First-principles data

Lu2ZnP2S (R3m); r2SCAN+rVV10; density 6.87 g/cm³; energy above competing phases 6 meV/atom; cohesive energy 5.03 eV/atom
Mn3TeI4 (R3m); r2SCAN+U+rVV10; gain of the lowest order found, collinear or not, over the try's own 3.4 meV per magnetic atom; gain of a non-collinear order with the crystal held 3.7 meV per magnetic atom; angle between the nearest spins that lie on no one line 120 °; gain of a non-collinear order over the lowest collinear one 3.1 meV per magnetic atom; gain of a non-coplanar order over the lowest flat or collinear one 0.0 meV per magnetic atom; lead of the lowest order, collinear or not, over parallel spins 30 meV per magnetic atom